{"compound": "Ni2CuSb (nickel copper antimonide)", "space_group": "I4/mmm", "method": "r2SCAN meta-GGA", "Re(ε) at 633 nm": 3.7, "ε″(633 nm)": 5.9}
{"compound": "K3Sc3TiS8 (potassium scandium titanium sulfide)", "space_group": "R-3m", "method": "r2SCAN meta-GGA", "minimum Ti–S interatomic distance [Å]": 2.48, "minimum Sc–S interatomic distance [Å]": 2.58, "minimum K–S interatomic distance [Å]": 3.14}
{"compound": "CeAuSn", "space_group": "P63mc", "method": "r2SCAN meta-GGA", "minimum Au–Sn interatomic distance [Å]": 2.83, "minimum Ce–Au interatomic distance [Å]": 3.12}
{"compound": "Na3Pu3TeS8", "space_group": "R-3m", "method": "r2SCAN meta-GGA", "hole effective mass in the ab plane [mₑ]": 45}
{"compound": "CsPa2O6 (cesium protactinium oxide)", "space_group": "Fd-3m", "method": "r2SCAN meta-GGA", "unscreened intraband plasma energy [eV]": 0.94, "lowest plasmon energy [eV]": 1.25, "transparency bandwidth above the plasmon resonance [eV]": 0.00, "percentage of solar radiation absorbed by an opaque slab [%]": 84, "daylight transmittance of a 10 nm film [%]": 93, "absorptive part ε_2 of the interband dielectric function averaged from 800 to 2500 nm": 4.2}
{"compound": "MnGeO", "space_group": "P1", "method": "HSE06 hybrid DFT", "calculated band gap [eV]": 0.0}
{"compound": "Y2Ir3PdSi4", "space_group": "P-4m2", "method": "r2SCAN meta-GGA", "imaginary part of the dielectric constant due to interband transitions at 0.5 eV": 50, "imaginary part of the dielectric constant due to interband transitions at 0.75 eV": 53, "imaginary part of the dielectric constant due to interband transitions at 1 eV": 46, "imaginary part of the dielectric constant due to interband transitions at 1.25 eV": 34, "imaginary part of the dielectric constant due to interband transitions at 1.5 eV": 23, "imaginary part of the dielectric constant due to interband transitions at 2 eV": 13}
{"compound": "Gd2PtAl4Ge2 (gadolinium platinum aluminum germanide)", "space_group": "I4/mmm", "method": "r2SCAN meta-GGA", "average Bader charge of Gd [e]": 1.33, "average Bader charge of Pt [e]": -4.87, "average Bader charge of Al [e]": 1.62, "average Bader charge of Ge [e]": -2.13}
{"compound": "Mg(IO3)2", "space_group": "P21", "method": "r2SCAN meta-GGA", "C46 [GPa]": 0.4}
{"compound": "Ti5Si3B", "space_group": "P63/mcm", "method": "r2SCAN meta-GGA", "density of states at the Fermi level [per eV per atom]": 0.70}
{"compound": "Ac2MnN4", "space_group": "P21/m", "method": "r2SCAN meta-GGA", "main component V_zz of the EFG tensor at Mn [×10²¹ V/m²]": 1.89, "electric field gradient asymmetry η at the manganese nucleus": 0.27, "magnitude of the Mn quadrupole coupling constant [MHz]": 15.1, "highest ν_NQR(Mn) [MHz]": 4.45}
{"compound": "BaBiMgF7 (barium bismuth magnesium fluoride)", "space_group": "P21/c", "method": "r2SCAN meta-GGA", "ΔE_f [eV atom⁻¹]": -3.4}
{"compound": "Sr2Co3O8", "space_group": "P-1", "method": "r2SCAN+U shifted to the HSE06 gap", "static refractive index n(0)": 2.43, "high-frequency dielectric constant ε_∞": 5.89, "real part of the complex refractive index at 589 nm": 2.66, "static electronic birefringence": 0.311, "Δn at 589 nm": 0.422, "E_onset (direct absorption, α = 1/μm) [eV]": 2.69}
{"compound": "CoOs(NH3)6(SCN)6", "space_group": "P-1", "method": "r2SCAN+rVV10", "C24 [GPa]": -1.5, "C25 [GPa]": 0.2, "C26 [GPa]": -0.2, "C34 [GPa]": 0.9, "C35 [GPa]": -1.3, "C36 [GPa]": -0.1}
{"compound": "La-Pd compound La3Pd5", "space_group": "P-62m", "method": "r2SCAN meta-GGA", "shear modulus [GPa]": 25.3, "modulus of elasticity in tension [GPa]": 69.5, "Poisson's ratio ν": 0.37, "density [g/cc]": 8.76, "bulk modulus of elasticity [GPa]": 90.2, "elastic anisotropy (universal index)": 0.05}
{"compound": "Rh5Ge3 (rhodium germanide)", "space_group": "Pbam", "method": "r2SCAN meta-GGA", "C11 [GPa]": 233, "C12 [GPa]": 130, "C13 [GPa]": 179, "C22 [GPa]": 202, "C23 [GPa]": 177, "C33 [GPa]": 333}
{"compound": "U-Pd-Cu compound UPdCu4", "space_group": "F-43m", "method": "r2SCAN meta-GGA", "ΔE_f [eV atom⁻¹]": -0.2}
{"compound": "Sc2CS", "space_group": "R-3m", "method": "r2SCAN meta-GGA", "C11 [GPa]": 267, "C12 [GPa]": 70.7, "C13 [GPa]": 63.9, "C33 [GPa]": 260, "C44 [GPa]": 98.5, "C14 [GPa]": 8.6}
{"compound": "LaAg3P2S8", "space_group": "C2/c", "method": "r2SCAN meta-GGA", "main component V_zz of the EFG tensor at La [×10²¹ V/m²]": 6.61, "electric field gradient asymmetry η at the lanthanum nucleus": 0.35, "magnitude of the La quadrupole coupling constant [MHz]": 32.9, "highest ν_NQR(La) [MHz]": 6.97, "main component V_zz of the EFG tensor at P [×10²¹ V/m²]": 1.39, "electric field gradient asymmetry η at the phosphorus nucleus": 0.22}
{"compound": "NiZr2N2 (nickel zirconium nitride)", "space_group": "I4/mmm", "method": "r2SCAN meta-GGA", "bulk modulus [GPa]": 240}
{"compound": "BaPb2Br6 (barium lead bromide)", "space_group": "P-31m", "method": "HSE06 hybrid DFT", "calculated smallest direct gap [eV]": 4.07, "calculated E_gap with SO coupling [eV]": 3.37, "calculated min. direct gap (incl. SOC) [eV]": 3.37}
{"compound": "Mg2FeTeO6", "space_group": "P1", "method": "r2SCAN+U", "hole mass 15° off the (010) normal [mₑ]": 30}
{"compound": "AgPS2", "space_group": "C2/c", "method": "r2SCAN meta-GGA", "density of states effective mass for electrons [mₑ]": 2.6, "effective density of states in the conduction band at room temperature [per cm³]": 1.1e+20, "energy difference between the first and second conduction bands [eV]": 0.11, "hole effective mass [mₑ]": 1.2, "hole DOS mass m_dh [mₑ]": 1.2, "effective density of states in the valence band at room temperature [per cm³]": 3.2e+19}
{"compound": "C24H30Cl4N4O2", "space_group": "P-1", "method": "r2SCAN+rVV10", "calculated smallest direct gap [eV]": 2.85}